PBEsol predicts that the (100) surface of t-HfO₂ (3.6 Å thin film) has a surface energy of 1.04 J/m2.

r2SCAN gives Ti2CSn MAX phase [P63/mmc] (under +1.6% of biaxial strain in the (0001) plane (on the ordered crystal's own axes)) a density of states within about 0.4 eV of the Fermi level of 0.469 states/eV per atom.

rev-vdW-DF2 predicts that a neutral Mo-on-Se antisite in MoSeTe [P6̄m2, hexagonal] (24-atom host supercell) has a largest spin moment on one atom of 1.395 μB.

LDA gives a sheet of MoSSe [P-3m1] (1 layer) (remark: doubtful) an ionization energy of 6.24 eV.